When PdAl2 (Fm-3m) (+3.6% biaxial strain in the (001) plane) is calculated with MEAM (force field), the wavenumber of the lowest-lying optical phonon at the Brillouin zone centre (negative if imaginary) is 193.4 1/cm.
We ran r2SCAN+SOC on rhombohedral Sn$_{2}$SiGe$_{2}$ (#160) (under an applied pressure of 6 GPa) and found that its D(E) averaged from about 0.2 eV below to about 0.2 eV above E$_{F}$ is 0.104 states/eV per atom.
When rhombohedral NaGaO$_{2}$ (#166) (biaxially strained by +3% in the (0001) plane, cell otherwise fixed) is calculated with DFT-r2SCAN, the strain energy is 21.71 meV per atom and the mean in-plane stress σ$_{∥}$ (positive = tensile) is 10.64 GPa.
We ran HSE06+D3(BJ) on rhombohedral TiSn$_{2}$Se$_{6}$ (#148) and found that its average volume per atom is 24 Å³/atom.
We ran DFT-PBEsol on monoclinic LuScSi$_{2}$O$_{7}$ (#5) and found that its polycrystalline shear modulus in the Voigt-Reuss-Hill approximation is 67.89 GPa, its isotropic Young's modulus in the Voigt–Reuss–Hill (VRH) scheme is 178.1 GPa, its highest Γ-point phonon frequency of the simulation cell is 1087 1/cm, its ΔH$_{mix}$ relative to Sc$_{2}$Si$_{2}$O$_{7}$ (C2/m) and Lu$_{2}$Si$_{2}$O$_{7}$ (C2/m) is 0.720 meV per atom, its Poisson's ratio (Hill) is 0.312 and its speed of sound (longitudinal, polycrystalline) is 7.123 km/s.
We ran DFT-PBEsol on Sr4ZnCdBi4 (Cm) and found that its average volume per atom is 33 Å³/atom.
We ran DFT-PBEsol on trigonal MgAu$_{2}$ZnGa (#156) and found that its wavenumber of the lowest-lying optical phonon at the Brillouin zone centre (negative if imaginary) is 60.99 1/cm.
We ran DFT-PBEsol on orthorhombic AuSi (#71) (using the CuSi cell parameters) and found that its wavenumber of the lowest-lying optical phonon at the Brillouin zone centre (negative if imaginary) is 22.32 1/cm.
When W5Mo (Cmmm) is calculated with DFT-HSE06, the calculated VBM–CBM gap is 0.0 eV.
When cubic TiNb (#227) is calculated with PET-OMat-S (machine-learned potential), the formation energy per atom is 0.0 eV per atom.
When trigonal VMoC (#157) is calculated with DFT-PBEsol, the D(E) averaged from about 0.2 eV below to about 0.2 eV above E$_{F}$ is 0.594 states/eV per atom, the polycrystalline shear modulus in the Voigt-Reuss-Hill approximation is 149.2 GPa, the isotropic Young's modulus in the Voigt–Reuss–Hill (VRH) scheme is 382.4 GPa, the elastic modulus C$_{11}$ is 484.1 GPa, the elastic modulus C$_{12}$ is 184.7 GPa and the elastic modulus C$_{13}$ is 207.9 GPa.
When monoclinic CsRbH$_{2}$Te$_{2}$ (#6) is calculated with DFT-r2SCAN, the wavenumber of the lowest-lying optical phonon at the Brillouin zone centre (negative if imaginary) is 19.79 1/cm, the average high-frequency dielectric constant is 3.117 and the long-wavelength index of refraction (isotropic average) is 1.766.
We ran PET-OMat-S (machine-learned potential) on tetragonal Sc$_{3}$RuPt$_{2}$ (#123) and found that its bulk elastic modulus is 137 GPa.
When monoclinic LuAgSe$_{2}$ (#10) is calculated with PET-OMat-S (machine-learned potential) (remark: without LO-TO splitting), the highest-frequency Γ mode without LO–TO splitting is 193 1/cm.
We ran DFT-HSE06 on tetragonal SrGaBS$_{4}$ (#125) and found that its elastic modulus C$_{33}$ is 134.5 GPa, its elastic modulus C$_{44}$ is 17.73 GPa, its Poisson's ratio (Hill) is 0.269, its speed of sound (longitudinal, polycrystalline) is 4.728 km/s, its shear sound speed (polycrystalline) is 2.659 km/s and its Θ$_{D}$ (elastic) is 310.5 K.
When trigonal BaTlO$_{6}$I (#149) is calculated with r2SCAN+rVV10, the average volume per atom is 16 Å³/atom.